DFT results

When titanium disulfide (TiS2) in P42/mnm (at 4 GPa) is calculated with LDA, the lowest optical phonon at the zone centre (negative if imaginary) is 22.86 cm⁻¹.
When SnBr4 in P-43m is calculated with r2SCAN+D3(BJ), the lowest optical phonon at the zone centre (negative if imaginary) is 51.12 cm⁻¹.
We ran PBEsol on Sc3S2 in R-3m (+2.25% shear strain between [11-20] and [0001]) and found that its lowest optical phonon at the zone centre (negative if imaginary) is 127.9 cm⁻¹.
We ran PET-OMat-S (machine-learned potential) on ordered ScP0.25As0.75 in Cmmm (+3% uniaxial strain along [010]) and found that its lowest optical phonon at the zone centre (negative if imaginary) is 108.8 cm⁻¹.